Simulation summary

r²SCAN on HSE06 geometries run on β-silicon nitride (space group P6₃/m), As replacing N, charge -1, spin 1/2, on the N site with 3 Si at a mean 1.74 Å, about C1 symmetry, nucleus: N with 3 Si at 1.71 to 1.76 Å, 1.76 Å from the atom with the most spin (remark: this charge is never the stable one; the sign means little, as η is near 1) finished: ¹⁴N nuclear quadrupole coupling constant = 1.34 MHz
r²SCAN on HSE06 geometries run on wurtzite GaN (space group P63mc), interstitial Ni, charge +1, spin 1/2, about Cs symmetry, nucleus: N with 4 Ga at 1.94 to 2.07 Å and 1 Ni at 1.98 Å, 1.98 Å from the atom with the most spin, mean of 2 alike finished: ¹⁴N nuclear quadrupole coupling constant = 1.01 MHz, spin-up minus spin-down electron count in the atom's Voronoi cell = 0.042 electrons
HSE06 hybrid DFT run on wurtzite aluminum nitride (space group P6₃mc), Al self-interstitial, charge +2, spin 1/2, about C3v symmetry, nucleus: N with 4 Al at 1.87 to 1.89 Å, 5.7 Å from the atom with the most spin, mean of 3 alike (remark: this charge is never the stable one) finished: ¹⁴N nuclear quadrupole coupling constant = -0.17 MHz, EFG asymmetry (V_xx − V_yy)/V_zz = 0.24, spin-up minus spin-down electron count in the atom's Voronoi cell = 0.006 electrons, PAW-sphere s spin population of the atom = 0.001 electrons, p contribution to the site's PAW-sphere spin magnetisation = 0.003 electrons